Computed values

PBEsol ΔSCF on r²SCAN+rVV10 geometries gives a surface O atom (bonded to 3 Hf, and to Ta of the adsorbate; 1.1 Å below the adsorbate-free surface's top heavy atom) beside the adsorbed product of the step O-Ta(NMe2)4* + H2O → O-Ta(NMe2)3(OH)* + HNMe2 (earlier: Ta(NMe2)5 binds at O-H and loses NMe2 as HNMe2) on hydroxylated monoclinic HfO2(-111), with 2.3 terminal OH and 2.3 bridging OH per nm² (coverage 0.76 per nm²) (remark: its lab check passed, but had no case like this; the product may have lower forms) an O 1s binding energy (referenced to the vacuum level of the adsorbate-free surface, calibrated to one measured line) of 535.38 eV and an O 1s chemical shift referenced to the substrate's own O 1s line of 0.03 eV.